r2SCAN run on junction of amorphous HfO₂ and amorphous SiO₂ between TiN(001) slabs with its oxygen content raised by 1.7 atoms per square nanometer, O atom (bonded to 3 Hf at 2.02 to 2.12 Å; 4.2 Å into the amorphous HfO2 from the electrode's outer plane) in a stack (remark: one small model of the interface) finished: net atomic charge of O from Bader analysis of the ground state = -1.32 e, electron gain on the core-hole atom in bands within about 1 eV of the Fermi level = 0.01